According to HISS, the H interstitial adjacent to a C-on-O substitution in m-hafnium oxide (3-fold Hf-coordinated O site, mean distance 2.08 Å, total magnetic moment 0 μB for q = +1 and 1 μB for q = 0) (remark: it has rearranged away from the named sites; a lower electronic state was found; one charge is never the lowest (negative U); other motions may carry the capture; the carrier changes its orbital on the way; one vibration describes it poorly; the host also self-traps holes; from an extrapolated curve; such barriers missed their lab check, and real ones can be far lower) has a Marcus capture barrier (hole capture at charge 0) of 0.02 eV.
According to HISS, Ir on Si's site in β-Si3N4 [P63/m] (net spin 1 μB at charge 0 and 2 μB at charge -1) (remark: the spin is unsure; such barriers missed their lab check, and real ones can be far lower) has a Marcus capture barrier (electron capture at charge 0) of 2.30 eV and a Marcus capture barrier (hole capture at charge -1) of 1.62 eV.
According to DFT-HSE06, W on In's site in InGaZnO4 [P2/m] (with its cations ordered, on the In site with 6 O neighbours at a mean 2.19 Å, net spin 1 μB at charge +2 and 2 μB at charge +1) (remark: from an extrapolated curve; such barriers missed their lab check, and real ones can be far lower) has a Marcus capture barrier (electron capture at charge +2) of 0.07 eV and a Marcus capture barrier (hole capture at charge +1) of 0.76 eV.
At the HISS level, Br on O's site in alpha-Al2O3 [R-3c] (net spin 1 μB at charge +2 and 0 μB at charge +1, in a metastable form at charge +1) (remark: one charge is never the lowest (negative U); such barriers missed their lab check, and real ones can be far lower) shows a Marcus capture barrier (hole capture at charge +1) of 0.00 eV.
At the DFT-r2SCAN level, the divacancy in diamond cubic silicon (M_tot = 0 μ_B at q = 0, M_tot = 1 μ_B at q = -1) (remark: may be a broken-symmetry spin state; the spin is unsure; such barriers missed their lab check, and real ones can be far lower) shows a Marcus capture barrier (electron capture at charge 0) of 0.03 eV and a Marcus capture barrier (hole capture at charge -1) of 0.21 eV.
At the DFT-r2SCAN level, the N interstitial in β-gallium oxide (spin magnetic moments of 2 and 1 μB in charge states +1 and 0, respectively, metastable in charge state +1) (remark: the host also self-traps holes; such barriers missed their lab check, and real ones can be far lower) shows a Marcus capture barrier (hole capture at charge 0) of 0.00 eV.
According to DFT-r2SCAN, Ru on Zr's site in monoclinic ZrO2 [P21/c] (net spin 2 μB at charge 0 and 1 μB at charge -1) (remark: such barriers missed their lab check, and real ones can be far lower) has a Marcus capture barrier (electron capture at charge 0) of 0.45 eV.
At the DFT-r2SCAN level, the H interstitial in hexagonal lanthanum oxide [#164] (spin magnetic moments of 1 and 0 μB in charge states 0 and -1, respectively, metastable in charge state 0) (remark: one charge is never the lowest (negative U); from an extrapolated curve; such barriers missed their lab check, and real ones can be far lower) shows a Marcus capture barrier (electron capture at charge 0) of 0.90 eV.
According to DD-r2SCAN, Ni on Ga's site in wurtzite GaN [P63mc] (net spin 3 μB at charge 0 and 2 μB at charge -1) (remark: such barriers missed their lab check, and real ones can be far lower) has a Marcus capture barrier (electron capture at charge 0) of 0.78 eV, a classical capture barrier from the configuration-coordinate curves (hole capture at charge -1) of 0.79 eV and a Marcus capture barrier (hole capture at charge -1) of 0.67 eV.
According to DFT-HSE06, a Mn-on-Si substitution in 4H-silicon carbide (Si_k site, net magnetic moment 3 μB when the charge is 0 and 4 μB when it is -1) (remark: such barriers missed their lab check, and real ones can be far lower) has a Marcus capture barrier (electron capture at charge 0) of 1.15 eV and a Marcus capture barrier (hole capture at charge -1) of 0.95 eV.
At the DFT-HSE06 level, a missing Al atom adjacent to an Y-on-Al substitution in w-aluminum nitride (spin magnetic moments of 2 and 3 μB in charge states +1 and 0, respectively, metastable in charge state +1) (remark: the same atoms are lower as another defect; may be a broken-symmetry spin state; the spin is unsure; such barriers missed their lab check, and real ones can be far lower) shows a Marcus capture barrier (hole capture at charge 0) of 0.01 eV.
At the DD-r2SCAN level, a Pt-on-Hf substitution in ordered Hf₀.₅Zr₀.₅O₂ [#7] (M_tot = 1 μ_B at q = -3, M_tot = 0 μ_B at q = -4) (remark: it has rearranged away from the named sites; one charge is never the lowest (negative U); one vibration describes it poorly; other motions may carry the capture; such barriers missed their lab check, and real ones can be far lower) shows a Marcus capture barrier (electron capture at charge -3) of 0.06 eV.